When TmNi2RuBe2 in Cmmm is calculated with DFT-LDA, the ρ is 9.38 g/cm3, the ΔE vs. competing phases is 31 meV atom⁻¹ and the total density of states (TDOS) at EF is 0.55 per eV per atom. We ran r²SCAN on Ca4SbTe3 in Pm-3m and found that its magnetic moment per atom is 0.00 Bohr magnetons per atom. When Zn2SiO5 in Imm2 is calculated with r²SCAN, the bulk modulus K is 102 GPa. We ran r2SCAN+rVV10 on P6/mmm ThNi2(10-11) on Pm-3m Sr3BiN(100) (remark: this method failed a lab check: work of separation) and found that its interface separation energy is 1.32 J m⁻². We ran r2SCAN+rVV10 with HSE06 band edges on Fm-3m NaBr(100) on F-43m CdTe(100) and found that its VBO (film relative to the substrate) is -2.12 eV and its CBO (film relative to the substrate) is 1.93 eV. We ran r2SCAN+rVV10 with HSE06 band edges on CaF2(110)/perovskite CaSnO3(100) and found that its VBO (film relative to the substrate) is -2.08 eV and its CBO (film relative to the substrate) is 3.20 eV. We ran r2SCAN+rVV10 with HSE06 band edges on BeSe(110)/cubic ZnS(110) and found that its VBO (film relative to the substrate) is 0.405 eV and its CBO (film relative to the substrate) is 0.337 eV. We ran r2SCAN+rVV10 with HSE06 band edges on BaWO4(101)/SnO2(101) and found that its VBO (film relative to the substrate) is -0.329 eV and its CBO (film relative to the substrate) is 3.03 eV. When Im-3m W(110) on Im-3m Fe(110) is calculated with r2SCAN+rVV10, the interface separation energy is 5.63 J m⁻², the shortest interfacial contact distance is 2.53 Å and the contact potential difference Φ(film) − Φ(substrate) is -0.285 eV. We ran r2SCAN+rVV10 with HSE06 band edges on NaCl(100)/CaCd2Sb2(0001) and found that its VBO (film relative to the substrate) is -4.41 eV and its CBO (film relative to the substrate) is 1.69 eV. We ran r2SCAN+U on LaCuO3 in R-3c and found that its elastic shear modulus is 71 GPa and its elastic modulus (E) is 187 GPa. We ran r2SCAN+rVV10 with HSE06 band edges on P-3m1 Ti2O(01-11) on Pm-3m SrTiO3(110) (remark: this method failed a lab check: a barrier's change between two metals on one substrate) and found that its barrier height ΦBn is 0.0321 eV and its barrier height ΦBp is 3.30 eV.